According to r2SCAN, Hf2ZnSb (#11) has a theoretical Eg (with SOC) of 0.00 eV.

According to r2SCAN, ScAu4 (I4/m) has a theoretical Eg (with SOC) of 0.00 eV.

At the r2SCAN+rVV10 level, GdPo (#187) shows a theoretical Eg (with SOC) of 0.00 eV.

According to r2SCAN, YAuGa (#44) has a theoretical Eg (with SOC) of 0.00 eV.

At the HSE06 level, PtAs2 (Pnnm) shows a theoretical Eg (with SOC) of 0.00 eV. In the lab, PtAs2 (Pa-3) shows a band gap of 0.55 eV.

At the r2SCAN level, Y3IrPt2In3 (#189) shows a theoretical Eg (with SOC) of 0.00 eV.

At the r2SCAN level, Ta3NbGa2B2 (#156) shows a theoretical Eg (with SOC) of 0.00 eV.

At the HSE06 level, La2SiTe (P63/mmc) shows a theoretical Eg (with SOC) of 0.00 eV.

At the HSE06 level, Bi2Se (#164) shows a theoretical Eg (with SOC) of 0.00 eV.

According to r2SCAN, WMo2Fe (#35) has a theoretical Eg (with SOC) of 0.00 eV.

At the r2SCAN level, AgAu4Zn (C2/m) shows a theoretical Eg (with SOC) of 0.00 eV.

According to r2SCAN, Sc4Ni3Pt (#166) has a theoretical Eg (with SOC) of 0.00 eV.

According to r2SCAN, NiAuS2 (#194) has a theoretical Eg (with SOC) of 0.00 eV.

According to HSE06, Sn3Te2S (C2/c) has a theoretical Eg (with SOC) of 0.08 eV.

According to r2SCAN, Ir2GeSb (#26) has a theoretical Eg (with SOC) of 0.00 eV.

According to r2SCAN, LaYIrZn (F-43m) has a theoretical Eg (with SOC) of 0.00 eV.